* Ti5Mo3 (Pmm2): SG4 theoretical bandgap energy 0.00 eV; vs observed: Ti0.625Mo0.375 (alloy, bcc, Im-3m): band gap 0 eV (a metal, no gap)